Simulation summary

At the hybrid DFT (HSE06) level, an aluminum–oxygen divacancy (VAl–VO) in rhombohedral perovskite AlLaO3 (remark: a level of v_Al–v_O may be missing) shows a transition level above valence band (-1/-2) of 4.29 eV, a transition level below conduction band (-1/-2) of 1.17 eV, a transition level above valence band (-2/-3) of 4.70 eV and a transition level below conduction band (-2/-3) of 0.76 eV.

At the hybrid DFT (HSE06) level, interstitial H in rock-salt PbTe [Fm-3m] shows a transition level above valence band (+1/-1) of 0.84 eV and a transition level below conduction band (+1/-1) of 0.31 eV.

At the r2SCAN with HSE06 band edges level, a gallium vacancy (VGa) in Ga2SrO4 [P2_1/c] (site 4e at 0.35 0.14 0.57) (remark: further charges may be stable) shows a transition level above valence band (-1/-3) of 2.80 eV and a transition level below conduction band (-1/-3) of 1.73 eV.

According to r2SCAN with HSE06 band edges, a gadolinium-for-silicon substitution (GdSi) in zinc-blende GeSi [F-43m] (remark: 4f levels left out) has a transition level above valence band (+1/0) of 0.31 eV, a transition level below conduction band (+1/0) of 0.79 eV, a transition level above valence band (0/-1) of 0.49 eV and a transition level below conduction band (0/-1) of 0.61 eV.

At the DD-RSH-CAM level, O vacancy in TiSnO3 [I4/m] (site 8h at 0.05 0.76 0) (remark: further charges may be stable; By its imaginary polar vibration the perfect crystal would distort at 0 K, and these numbers are for the undistorted form) shows a transition level above valence band (+2/+1) of 1.57 eV, a transition level below conduction band (+2/+1) of 1.19 eV and a transition level below conduction band (+1/0) of 0.14 eV.

At the hybrid DFT (HSE06) level, Te vacancy in Cu2HgSiTe2Se2 [C2] shows a transition level above valence band (0/-1) of 0.66 eV and a transition level below conduction band (0/-1) of 0.18 eV.

According to r2SCAN+rVV10 with HSE06 band edges, a magnesium vacancy (VMg) in BiMgBaF [P4/nmm] (remark: further charges may be stable) has a transition level above valence band (+2/0) of 0.10 eV, a transition level below conduction band (+2/0) of 1.40 eV, a transition level above valence band (0/-2) of 0.32 eV and a transition level below conduction band (0/-2) of 1.18 eV.

According to r2SCAN with HSE06 band edges, Mn on Mg's site in MgNH [P6/m] (site 6j at 0.07 0.43 0) has a transition level above valence band (+2/+1) of 0.57 eV.

According to hybrid DFT (HSE06), the hydrogen interstitial (H_{i}) in alpha-GeTe [R3m] has a transition level above valence band (+1/-1) of 0.50 eV and a transition level below conduction band (+1/-1) of 0.23 eV.

At the DD-RSH-CAM level, a sodium-for-aluminum substitution (NaAl) in α-Al2O3 (remark: further charges may be stable; this method failed its lab check on such levels) shows a transition level above valence band (0/-1) of 2.70 eV.

According to hybrid DFT (HSE06), P on Si's site in CaAg2SiSe4 [I222] has a transition level above valence band (+1/-1) of 0.23 eV and a transition level below conduction band (+1/-1) of 0.57 eV.

According to DD-RSH-CAM, the hydrogen interstitial (H_{i}) in VTaO5 [P2_1/c] (remark: further charges may be stable) has a transition level above valence band (+1/0) of 3.32 eV and a transition level below conduction band (+1/0) of 1.81 eV.

According to r2SCAN with HSE06 band edges, Nb on Mg's site in Mg3Nb2O8 [Cmce] (site 4a at 0 0 0) has a transition level above valence band (0/-1) of 5.16 eV, a transition level below conduction band (0/-1) of 0.96 eV, a transition level above valence band (-1/-2) of 5.29 eV, a transition level below conduction band (-1/-2) of 0.82 eV, a transition level above valence band (-2/-3) of 5.82 eV and a transition level below conduction band (-2/-3) of 0.29 eV.

According to r2SCAN with HSE06 band edges, interstitial zirconium (Zr_{i}) in Zr2La2O7 [Fd-3m] (remark: further charges may be stable) has a transition level above valence band (+4/+2) of 3.86 eV and a transition level below conduction band (+4/+2) of 1.74 eV.

According to hybrid DFT (HSE06), a germanium vacancy (VGe) in cubic In2Ge2O7 has a transition level above valence band (+4/+3) of 0.92 eV and a transition level below conduction band (+4/+3) of 2.17 eV.

According to DFT (r2SCAN), a selenium-for-indium substitution (SeIn) in a-O0.5714In0.1429Ga0.1429Zn0.1429 (mean over sites) (remark: the same calculation in HSE06 failed its lab check; a learned potential made the glass) has a transition level above valence band (+3/+2) of 0.36 eV and a transition level above valence band (+3/+1) of 0.04 eV.